With hybrid DFT (HSE06), we obtain for Sb substituting for Se (next to 4 La and 1 Se) in LaSe2 [C2/m] (1 in 16) (remark: doubtful: it includes the strain energy of another functional's geometry) a ΔE_sub of 2.19 eV.

Calculations on a vanadium dopant on a Nb site in NbRhCu4 [No. 216] (1 in 4) with r2SCAN-L yield a ΔE_sub of 0.99 eV.

With DFT-PBEsol, we obtain for the Sn_In defect in Mg2CuInSe4 [No. 8] (1 in 6) a ΔE_sub of 0.84 eV.

With hybrid DFT (HSE06), we obtain for the Y_La defect in LaRh2P2 [No. 67] (1 in 6) a ΔE_sub of 0.22 eV.

Calculations on the Co_Ni defect in Rb2NiAs2 [No. 15] (1 in 6) with DFT-PBEsol yield a ΔE_sub of 0.65 eV.

With optB88-vdW, we obtain for the Mn_Cr defect in MoCr4Pt [No. 216] (1 in 16) a ΔE_sub of -0.26 eV.

With hybrid DFT (HSE06), we obtain for Y substituting for La in LaCuO3 [R-3c] (1 in 8) a ΔE_sub of 0.36 eV.

Calculations on a vanadium dopant on a Co site in B20 CoSi (1 in 16) with DFT (r2SCAN) yield a ΔE_sub of 1.20 eV.

With MACE-MPA-0 (machine-learned potential), we obtain for the Si_As defect (site 3 of 4) in Al4As3Sb [No. 8] (1 in 12) a ΔE_sub of 1.55 eV.

With r2SCAN+rVV10, we obtain for the Ni_Ir defect in Ir3Sn7 [No. 229] (1 in 12) a ΔE_sub of 1.29 eV.

Calculations on the Fe_Cu defect in Ti5CuSb2 [No. 15] (1 in 4) with PET-OMat-S (machine-learned potential) yield a ΔE_sub of -0.38 eV.

Calculations on the Sb_Al defect (next to 3 C) in Al8C3N4 [No. 166] (1 in 24) with PET-OMAD-S (machine-learned potential) yield a ΔE_sub of 2.45 eV.